DFT results

With r²SCAN+U, we obtain for cubic CoAcO₃ [Pm3̄m, #221] a crystal density of 9.19 g/cm^3 and an energy relative to competing phases of -63 meV atom⁻¹.

Calculations on orthorhombic TlPdNa [Fmmm, #69] with r2SCAN yield a crystal density of 8.50 g/cm^3, an energy relative to competing phases of -61 meV atom⁻¹ and a DOS at EF of 0.26 per eV per atom.